Computed values

Formula; Space group; Theory; avg. Im ε_inter for λ from 800 to 2500 nm
NiLaSb2; No. 129; r²SCAN; 31
CoSrPH; No. 129; r²SCAN; 6.0